DFT results

Nb6PtPd (P4/mmm, no. 123); DFT-PBE; mean atomic volume: 17.3 Å^3/atom
CaF2 (Fm-3m), +2% biaxial strain in the (001) plane, other dimensions held; WC; E_strained − E_unstrained: 6.900 meV atom⁻¹; average in-plane normal stress (+ tensile, − compressive): 3.863 GPa
Co2AgAl3 (Cm, no. 8); SevenNet-0 (machine-learned potential); frequency of the lowest Γ-point optical mode (negative values denote imaginary frequencies): 91.86 cm⁻¹
Y2GeO5 (yttrium oxyorthogermanate) (C2/c, no. 15), +2.4% biaxial strain in (100), no Poisson relaxation; DFT-PBEsol; E_strained − E_unstrained: 8.507 meV atom⁻¹; average in-plane normal stress (+ tensile, − compressive): 4.449 GPa